Ca2SrO3 (P-3m1); PET-OMat-S+D3(BJ) (machine-learned potential) (remark: without LO-TO splitting); highest phonon wavenumber at q = 0 (without LO–TO splitting) 494 cm^-1